DFT results

HSE06 gives ordered Sr₀.₅Ca₀.₅Br in No. 166 (+1.5% uniaxial strain parallel to [1-100]) a calculated band gap of 0.00 eV.